First-principles data

Crystal & Case & Functional & Remark & Stable charge with the Fermi level at the VBM of 4H-SiC [e] & Stable charge with the Fermi level at the CBM of 4H-SiC [e] \\
\hline
regular C-C bond with added S near the interface of SiO$_{2}$ on the polar faces of 4H-SiC (model 4) & 1.1 Å inside 4H-SiC from interface 1, SiO$_{2}$/4H-SiC on the (0001) Si face & HISS & one site in one model; shallow levels aren't counted; the defect moves or rebonds away from this site & 2 & 0.00 \\